First-principles data

orthorhombic Ti₃Mo (Imma) by DFT-LDA (remark: doubtful: it includes the strain energy of another functional's geometry) → heat of formation 0.00 eV atom⁻¹
tetragonal Pb₂Pt₂SSe₃ (P4mm) by r²SCAN → heat of formation -0.33 eV atom⁻¹